Ta3Mo4 [C2/m]
functional: r2SCAN
density of states within about 0.2 eV of the Fermi level: 0.461 states/eV per atom

ordered Mg0.5Cd0.5S0.75Se0.25 [#65], -1% equibiaxial strain in (010)
functional: PBEsol
calculated band gap: 0.00 eV

NiFeBr4, freestanding sheet
functional: WC
magnetic moment: 0.64 μB/atom

ordered Ta0.5Nb0.5VN2 [#25]
functional: PBE+SOC
remark: doubtful
density of states within about 0.2 eV of the Fermi level: 0.123 states/eV per atom

MoW2N3 [#38]
functional: BLYP
formation energy: -0.33 eV/atom

W3NbSe6Te2 [#6]
functional: optB88-vdW
calculated band gap: 0.00 eV

AlCoPtNi [Pmmm], -2% uniaxial strain along [001]
functional: PBE
magnetic moment: 0.43 μB/atom

HfGeSi2O8 [#6]
functional: PBE0@PBE
calculated band gap: 4.60 eV